With DFT-PBEsol, we obtain for ScIn2GaAl3N7 (Cm) a mixing energy relative to ScGa3Al3N7 and ScIn3Al3N7 in the Cm structure of 2.525 meV/atom and a hole effective mass (harmonic mean over directions) of 0.904 m_0.